Simulation summary

r2SCAN predicts that a (110)-oriented film of Fe₃PtNi₂ (about 7 Å thick (on the ordered crystal's own axes), with Ru for the outermost Fe) (remark: doubtful) has a work function φ of 4.93 eV. HSE06 gives the (0001) face of rhombohedral V₃N₂ [R3̄c] (4.7 Å film) a work function φ of 5.36 eV. PBEsol predicts that the (110) face of tetragonal TaMoO₄ [I4₁md] (4.9 Å film) has a work function φ of 5.38 eV. HSE06 gives the (100) face of orthorhombic SrCo₂GeN [Cmcm] (7.8 Å film) a work function φ of 3.66 eV. LDA predicts that the (100) surface of YZnGa3 [I4mm] (6.2 Å film) has a work function φ of 4.48 eV. r2SCAN gives the (110) face of tetragonal V₅Al₄ [I4/mmm] (6.1 Å film) a work function φ of 4.60 eV. LDA gives the (010) face of monoclinic Mn₂Ag₂AlS₆ [C2/m] (5.1 Å film) a work function φ of 5.36 eV. LDA predicts that a (001)-oriented film of Y₃AlSe₂ (about 13 Å thick (on the ordered crystal's own axes), with Lu for the outermost Y) has a work function φ of 3.38 eV. LDA gives the (110) face of orthorhombic K₂Pd₂CoS₄ [Fmmm] (5.3 Å film) a work function φ of 3.23 eV. r2SCAN+D3(BJ)+SOC gives the (110) face of tetragonal AgCu₂Al [P4mm] (4.3 Å film) a work function φ of 4.61 eV. PBEsol predicts that a (010) film of MgCdS2 (about 13 Å thick, with Hg for the outermost Mg) has a work function φ of 5.02 eV. r2SCAN gives a (100)-oriented film of RuZn₃ (about 7 Å thick, with Li for the outermost Zn) (remark: doubtful) a work function φ of 3.41 eV. HISS gives the (100) surface of CaPtPdGa2 [P4/nmm] (8.2 Å film) a work function φ of 3.70 eV. LDA predicts that the (111) face of L12 AgCu₃ [Pm3̄m] (4.3 Å film) (remark: doubtful) has a work function φ of 5.05 eV. MS0 gives the (11-20) surface of V2GaC [R-3m] (8.7 Å film) a work function φ of 3.88 eV. LAK predicts that the (100) face of orthorhombic Cs₂Te₃ [Immm] (6.6 Å film) has a work function φ of 3.76 eV. HSE06 gives the (112̄0) face of trigonal InSnSb [P3m1] (10.7 Å film) a work function φ of 4.13 eV. PBEsol predicts that the (101̄0) face of hexagonal Y₃AuAl₃Si₂ [P6̄2m] (12.0 Å film) has a work function φ of 2.94 eV. PBEsol gives the (110) face of cubic FeCoGaSi [F4̄3m] (5.9 Å film) a work function φ of 4.96 eV. r2SCAN predicts that a (100) film of RhPd4Ni4 (about 8 Å thick (on the ordered crystal's own axes)) has a work function φ of 4.51 eV. PBEsol gives the (101̄0) face of rhombohedral V₆Au [R3̄] (16.1 Å film) a work function φ of 4.36 eV. PBEsol gives the (010) face of orthorhombic TaPd₆Cu₅ [Cmmm] (11.8 Å film) a work function φ of 4.72 eV. rVV10 gives a sheet of VPtSe3Te [Pm] (2 layers) (remark: doubtful) a work function φ of 5.21 eV. HISS gives the (101) face of tetragonal Ba₉Ga₄ [I4/m] (10.4 Å film) a work function φ of 2.25 eV. r2SCAN gives the (001) face of tetragonal La₅RuTe₄ [I4/m] (12.8 Å film) a work function φ of 3.20 eV. r2SCAN+D3(BJ)-ATM predicts that the (100) face of tetragonal La₄Sn₂O [I4/mmm] (7.2 Å film) has a work function φ of 2.90 eV. BLYP predicts that a (001)-oriented film of La₃RhSe₂ (about 9 Å thick (on the ordered crystal's own axes), with Te for the outermost Se) has a work function φ of 3.55 eV. WC gives the (100) face of tetragonal LaGaAl₃ [I4mm] (6.4 Å film) a work function φ of 3.98 eV. HSE06 predicts that the (110) surface of HfIrCuAl [F-43m] (8.8 Å film) has a work function φ of 4.12 eV. HSE06 predicts that the (110) surface of NbMo2 [I4/mmm] (6.7 Å film) has a work function φ of 4.68 eV. HSE06 predicts that the (110) face of cubic CrIrAl₂ [Fm3̄m] (8.5 Å film) has a work function φ of 4.95 eV. r2SCAN predicts that the (001) face of monoclinic Hf₂Co₄Ga₃ [C2/m] (7.8 Å film) (remark: doubtful) has a work function φ of 4.84 eV.